According to LAK, Au in Fm-3m has a DOS within ~0.4 eV of EF of 0.278 states/eV per atom.

According to PBEsol, a Te atom occupying a Br lattice site (site 1 of 2) in Cs4AuBr3 in Cmmm (1-in-12 replacement) (remark: doubtful: two programs disagree under PBEsol) has a highest spin moment of any atom of 0.719 μB.

At the HSEsol level, ordered Cd0.5Zn0.5O(010) in Pna2_1 (3.4-Å-thick slab) (remark: doubtful: it includes the strain energy of another functional's geometry) shows a surface energy γ of 0.84 J m-2.

At the SCAN+rVV10 level, Hf4PtS10 in C2/m (remark: doubtful: it includes the strain energy of another functional's geometry) shows an E_form of -1.55 eV/atom.

At the GW (G0W0@r2SCAN) level, a Ga atom occupying a Zn lattice site in Ag2ZnCl4 in I-4 (1-in-5 replacement) shows a calculated width of the largest electronic gap close to EF of 2.154 eV and a calculated energy separation between the highest filled and lowest empty states of 1.412 eV.

According to HSE06+D3, a two-dimensional structure of Hf2SnSSe5 in Cm (layer count 2) has a cleavage energy Ecl of 0.23 J m-2.

At the HSE06 level, W2Fe3Si in P6_3/mmc shows a total magnetic moment per atom of 1.34 Bohr magnetons per atom.

According to HSE06, Pd2Te(001) in I4/mmm (8.2-Å-thick slab) (remark: doubtful: it includes the strain energy of another functional's geometry) has a surface energy γ of 0.93 J m-2.

According to r2SCAN+SOC, Sc5SeS5(100) in C2/m (16.4-Å-thick slab) (remark: doubtful: it includes the strain energy of another functional's geometry) has a surface energy γ of 1.53 J m-2.

According to PBEsol, HfIrCoAl in I-4m2 has a total magnetic moment per atom of 0.25 Bohr magnetons per atom.

According to HSE06, Y2Cu2O5(100) in C2/m (17.2-Å-thick slab) has a DOS within ~0.2 eV of EF of 0.202 states/eV per atom.

According to r2SCAN, KBaSb in F-43m (remark: doubtful) has a conduction-band effective mass of 0.25 m_0.

At the r2SCAN+SOC level, La2AgF8 in C2/m shows a DOS within ~0.4 eV of EF of 0.248 states/eV per atom.

According to PET-OMat-S (machine-learned potential), the (100) surface of Hg2Zn3S4Se in I-4m2 (5.9 Å film) has a surface energy γ of 0.31 J m-2.

At the PBEsol0 level, ordered Mg0.75Cd0.25S in P-43m shows a mean atomic volume of 22.8 Å3/atom.

At the HSE06 level, Ni3Pd3AgBi in Amm2 (remark: doubtful) shows a mean atomic volume of 15.5 Å3/atom.